Calculated properties

rSCAN gives V2O2Se (I4_1md, no. 109) (at 4.5 GPa) a magnetic moment per atom of 0.6 μ_B/atom.
rev-vdW-DF2 predicts that ClF3 (Cmc2_1, no. 36) has a reciprocal of the direction-averaged inverse hole effective mass of 3.895 m0.
LDA (VWN) gives intermetallic Ru2Co2PdNi3 (Pmm2, no. 25) a magnetic moment per atom of 0.5 μ_B/atom.
MACE-MPA-0+D3(BJ) (machine-learned potential) predicts that In3Ga2AlSb6 (Cm) (-1.5% biaxial strain in the (001) plane) has a volume of 31 Å^3/atom.